DFT results

hydroxylated α-Al2O3(0001), with 15.3 bridging OH per nm², after replacing 5.1 OH per nm² by Br, 1.37 nm² cell; r²SCAN+rVV10 (remark: a rebuilt layer, which a real surface needn't reach); E_CBM − E_vac for the slab's top half: -2.20 eV